Computed values

β polymorph of Ga<sub>2</sub>O<sub>3</sub> (C2/m) with 9.5×10²⁰ titanium atoms per cm³ in place of 2.5% of its gallium atoms, r2SCAN cell dimensions of the dopant-free crystal, periodic neutral dopants on 6-coordinate sites with O ligands, spin-orbit effects excluded by TASK on r2SCAN geometries (remark: not checked against measurements) -> calculated mean energy of the majority-spin Ti d level in the gap (above the valence band edge) 3.93 eV, calculated bottom of the majority-spin Ti d level in the gap (above the valence band edge) 3.92 eV, calculated top of the majority-spin Ti d level in the gap (above the valence band edge) 3.93 eV, filling of the majority-spin Ti d level in the gap 99 %, share on Ti of the majority-spin Ti d level in the gap 89 %